DFT results

Q: What does r2SCAN molecular dynamics give for the recoil ejection of HfF5 from the surface of initially bare amorphous HfO2, then modified (O replaced by 2 F: 5.0 per nm²) (kick along the outward normal to the group HfF5 as a whole with ligands that it shared with its neighbours, which has 1 Hf-F and 4 F-Hf bonds to the surface and whose Hf lies 1.87 Å below the highest atom, 1.19 nm² cell at 0 K) (remark: not checked against measurements; it probably comes clear as an ion, and the cost of making it neutral is counted; a learned potential made the glass; the threshold for a recoil of one of its atoms alone could be quite different)?
A: The E<sub>th</sub> for recoil ejection is 13.0 eV and the ratio of the recoil energy threshold to the removal energy with atoms held fixed is 1.00.